First-principles data

formula & system & method & remark & estimated residual outward kinetic energy of SiFO(OH) after escape, for a recoil energy of 18.65 eV [eV] & estimated residual outward kinetic energy of SiFO(OH) after escape, for a recoil energy of 19.68 eV [eV] \\
\hline
reconstructed amorphous SiO2 surface with free OH, with 0.7 HF/nm² added & recoil ejection of SiF(OH) from the surface, whole SiF(OH) group kicked along the outward surface normal, 2 Si–O bonds to the surface, group's Si atom 1.39 Å below the topmost atom, 1.45 nm² cell, 0 K & r2SCAN molecular dynamics & not checked against measurements; a learned potential made the glass & 0.29 & 1.20 \\